Simulation summary

GGA-PBEsol predicts that the (100) facet of HfTiN (Pmn2₁) (film thickness 4.7 Å) has a density of states within about 0.2 eV of the Fermi level of 1.002 states/eV per atom.

Measurements on Fe (Im-3m) find an ordered moment of 2.18 μB (for Fe, net of 3d and 4s parts, neutron diffraction). r²SCAN gives bcc iron (Im3̄m) a density of states within about 0.2 eV of the Fermi level of 0.717 states/eV per atom, a mean Fermi velocity of 4.405 10⁵ m/s, a spin polarisation near the Fermi level of -55.79 % and a largest spin moment on one atom of 2.597 μB.

GGA-PBE gives a (100) film of MnAlGe (about 10 Å thick) a density of states within about 0.2 eV of the Fermi level of 0.529 states/eV per atom, a spin polarisation near the Fermi level of -11.61 % and a largest spin moment on one atom of 2.654 μB.

PBE+D3(BJ) gives TaNbO₂S₂ (Cm) a density of states within about 0.2 eV of the Fermi level of 0.428 states/eV per atom.

GGA-PBE predicts that a (110) film of PtAu (about 12 Å thick ({100} on the underlying cubic axes), with Pd for the outermost Au) (remark: doubtful) has a density of states within about 0.2 eV of the Fermi level of 1.248 states/eV per atom.

GGA-PBEsol gives the (110) facet of divanadium nitride (V₂N) (I4₁/amd) (film thickness 5.6 Å) a density of states within about 0.2 eV of the Fermi level of 1.054 states/eV per atom.

WC gives PbGe (F4̄3m) a density of states within about 0.2 eV of the Fermi level of 0.197 states/eV per atom and a mean Fermi velocity of 8.109 10⁵ m/s.

r2SCAN+SOC gives the (100) facet of RuCuAl₄ (P4/nmm) (film thickness 6.2 Å) a density of states within about 0.2 eV of the Fermi level of 0.501 states/eV per atom.

GGA-PBEsol gives the (112̄0) facet of HfTaNb₂N₄ (P3m1) (film thickness 4.5 Å) a density of states within about 0.2 eV of the Fermi level of 0.723 states/eV per atom.

r²SCAN gives WMoN (I4₁md) a density of states within about 0.2 eV of the Fermi level of 0.601 states/eV per atom.

GGA-PBE predicts that the (112̄0) facet of NbMoN₂ (P6₃/mmc) (film thickness 4.3 Å) has a density of states within about 0.2 eV of the Fermi level of 0.591 states/eV per atom.

r²SCAN gives the (11-20) surface of GeSi3C3Sn (R3m) (5.0 Å film) a density of states within about 0.2 eV of the Fermi level of 0.275 states/eV per atom.

GGA-PBEsol predicts that the (001) facet of Ta₃Ge₅Si (C2) (film thickness 6.8 Å) has a density of states within about 0.2 eV of the Fermi level of 0.684 states/eV per atom.

BLYP predicts that fcc copper has a density of states within about 0.2 eV of the Fermi level of 0.288 states/eV per atom and a mean Fermi velocity of 11.31 10⁵ m/s.

GGA-PBE predicts that the (110) facet of YAlSi (Cmcm) (film thickness 11.2 Å) has a density of states within about 0.2 eV of the Fermi level of 0.460 states/eV per atom.

GGA-PBE gives the (001) facet of B1 hafnium mononitride (film thickness 13.5 Å) a density of states within about 0.2 eV of the Fermi level of 0.273 states/eV per atom.